- La4 O7 Rh1 in C2/m, neutral lanthanum self-interstitial, 36-atom cell: r2SCAN maximum atomic displacement in the host lattice 1.819 angstrom
- Cl2 Pb1 in Fm-3m, neutral chlorine self-interstitial, 24-atom cell: r2SCAN+rVV10 (remark: doubtful: the cell, or its vacuum, may be too small for this result) maximum atomic displacement in the host lattice 3.450 angstrom
- Ca1 Ni8 in I4/mmm, neutral nitrogen interstitial defect, 27-atom cell: r2SCAN maximum atomic displacement in the host lattice 0.182 angstrom
- NbMo2ReS8 in Pmm2, neutral Mo interstitial, 24-atom cell: r2SCAN+D3(BJ) (remark: doubtful: the cells may differ in a second way, such as a distortion that only some of them made, so their differences needn't come from the stated change) maximum atomic displacement in the host lattice 1.130 angstrom
- MgIn5Se8 in I-4m2, neutral Se interstitial, 28-atom cell: r2SCAN maximum atomic displacement in the host lattice 1.825 angstrom
- Ag2SnGeTe4 in Fmm2, neutral H interstitial, 32-atom cell: r2SCAN maximum atomic displacement in the host lattice 0.642 angstrom
- IrCoPbO6 in P312, neutral Cu interstitial, 27-atom cell: r2SCAN maximum atomic displacement in the host lattice 0.172 angstrom
- Hf3GaN in Cmcm, neutral Hf interstitial, 30-atom cell: r2SCAN maximum atomic displacement in the host lattice 0.801 angstrom
- Hf1 O4 Zr1 in I41md, neutral oxygen vacancy (site 5 of 5), 48-atom cell: HSE06 maximum atomic displacement in the host lattice 0.141 angstrom
- Pd3AuSn2Sb6 in R-3, neutral Pd interstitial, 24-atom cell: r2SCAN maximum atomic displacement in the host lattice 0.697 angstrom
- Ge7 Nb10 in P-31m, neutral niobium vacancy (site 1 of 3), 34-atom cell: r2SCAN maximum atomic displacement in the host lattice 0.101 angstrom
- Bi2 La3 Te1 in Immm, neutral hydrogen interstitial defect, 30-atom cell: r2SCAN maximum atomic displacement in the host lattice 0.249 angstrom
- MgSc2Ge2 in P4/mbm, neutral C interstitial, 30-atom cell: r2SCAN maximum atomic displacement in the host lattice 0.308 angstrom
- La6AsP2Se3 in C2/m, neutral He interstitial, 36-atom cell: r2SCAN maximum atomic displacement in the host lattice 0.073 angstrom
- YPd3Al2 in P63/mmc, neutral C interstitial, 36-atom cell: r2SCAN maximum atomic displacement in the host lattice 0.284 angstrom
- C5 Si1 Ta5 Ti1 in Cm, neutral carbon self-interstitial, 36-atom cell: r2SCAN (remark: doubtful: the result may have an error that comes from the set-up or the analysis) maximum atomic displacement in the host lattice 2.121 angstrom
- Cd1 Te5 Zn4 in I-4, neutral tellurium self-interstitial, 30-atom cell: r2SCAN maximum atomic displacement in the host lattice 1.297 angstrom
- As1 In4 P3 in P3m1, neutral indium self-interstitial, 32-atom cell: r2SCAN (remark: doubtful: the cell, or its vacuum, may be too small for this result) maximum atomic displacement in the host lattice 0.303 angstrom
- Ni1 Ru2 W1 in P4/mmm, neutral nitrogen interstitial defect, 32-atom cell: r2SCAN maximum atomic displacement in the host lattice 0.181 angstrom
- SnSb11 in P3m1, neutral Sb interstitial, 48-atom cell: r2SCAN maximum atomic displacement in the host lattice 1.622 angstrom
- BaYAgS2Se in Cmcm, neutral Ba interstitial, 36-atom cell: r2SCAN maximum atomic displacement in the host lattice 1.526 angstrom
- Ca2 Mg1 P3 Pt7 in I-4m2, neutral magnesium self-interstitial, 26-atom cell: r2SCAN maximum atomic displacement in the host lattice 0.191 angstrom
- YPd9In2 in P4/mmm, neutral N interstitial, 24-atom cell: r2SCAN maximum atomic displacement in the host lattice 0.116 angstrom
- Ag4 Cu1 In3 in P3m1, neutral indium vacancy (site 2 of 3), 32-atom cell: r2SCAN (remark: doubtful: the cells may differ in a second way, such as a distortion that only some of them made, so their differences needn't come from the stated change) maximum atomic displacement in the host lattice 0.407 angstrom
- Zn2SnSi2O8 in C2/m, neutral H interstitial, 26-atom cell: r2SCAN maximum atomic displacement in the host lattice 0.311 angstrom
- KLi2As in R-3m, neutral Li interstitial, 52-atom cell: r2SCAN maximum atomic displacement in the host lattice 0.718 angstrom
- In1 Sb2 Zr1 in Amm2, neutral hydrogen interstitial defect, 24-atom cell: r2SCAN maximum atomic displacement in the host lattice 0.159 angstrom
- PtAgF6 in R-3, neutral H interstitial, 32-atom cell: r2SCAN maximum atomic displacement in the host lattice 0.443 angstrom
- Al7 As2 P5 in R3m, neutral aluminum self-interstitial, 56-atom cell: r2SCAN maximum atomic displacement in the host lattice 0.111 angstrom
- Ta2Sn3SSe9 in P1, neutral Se vacancy (site 5 of 9), 30-atom cell: r2SCAN+D3(BJ) maximum atomic displacement in the host lattice 0.696 angstrom
- CdZn7SeTe7 in Pm, neutral H interstitial, 32-atom cell: r2SCAN maximum atomic displacement in the host lattice 0.445 angstrom
- Al1 Ru1 U1 in P-62m, neutral aluminum self-interstitial, 27-atom cell: PBEsol maximum atomic displacement in the host lattice 2.344 angstrom